DFT results

LuSbO3 (space group R3m) by MACE-MPA-0 (machine-learned potential) => bulk modulus B_0 85 GPa
TiZrSe3Te (space group P3m1) by rVV10 => bulk modulus B_0 34 GPa
InCoPdSc (space group F-43m) by PET-OMat-S (machine-learned potential) => bulk modulus B_0 117 GPa
La3HF2Cl6 (space group Cm) by rVV10 => bulk modulus B_0 33 GPa
SnMgPb3S5 (space group R3m) by PET-OMat-S (machine-learned potential) => bulk modulus B_0 55 GPa
Bi2Be2LiK (space group P-3m1) by PET-MAD-S 1.6 (machine-learned potential) => bulk modulus B_0 32 GPa
V2Cu4RbCsS8 (space group Pm) by LC-ωPBE => bulk modulus B_0 23 GPa
Ge2InSbSe5 (space group R3m) by rVV10 => bulk modulus B_0 36 GPa
Sn2AgCa3 (space group P4/mmm) by PBEsol => bulk modulus B_0 43 GPa
CoMgO2 (space group P4/mmm) by rigid-ion Morse (force field) (remark: not the ground state) => bulk modulus B_0 164 GPa
Ru2Ni (space group I4/mmm) by PBEsol => bulk modulus B_0 288 GPa
Hf2AlC MAX phase (space group P63/mmc) by PBEsol => bulk modulus B_0 144 GPa
SnZnGa2N4 (space group Pm) by MACE-MPA-0+D3(BJ) (machine-learned potential) => bulk modulus B_0 154 GPa
Al3CuIrMo3 (space group P3m1) by PET-OMAD-S (machine-learned potential) => bulk modulus B_0 172 GPa
SrCsCO3F (space group P-6m2) by SevenNet-0 (machine-learned potential) => bulk modulus B_0 42 GPa
Zn5PbS4Te2 (space group Cm) by PET-MAD-S 1.6 (machine-learned potential) => bulk modulus B_0 48 GPa